S diffusion along the Σ7 (321)[-111] symmetric tilt grain boundary in fcc Cu
functional: RPBE
remark: the same calculation in r2SCAN missed its lab check
excess energy of S on a substitutional site over the most favorable S configuration there: 0.00 eV
ΔE(S_Cu–V_Cu) vs. the lowest-energy S configuration there: 0.25 eV
relative energy of the S interstitial or interstitialcy, referenced to the most stable S state there: 0.41 eV

sulfur impurity diffusion along the Σ7 [-111](321) STGB of FCC rhodium
functional: DFT (r2SCAN)
remark: this method missed its lab check
excess energy of S on a substitutional site over the most favorable S configuration there: 0.00 eV
ΔE(S_Rh–V_Rh) vs. the lowest-energy S configuration there: 0.70 eV
relative energy of the S interstitial or interstitialcy, referenced to the most stable S state there: 0.14 eV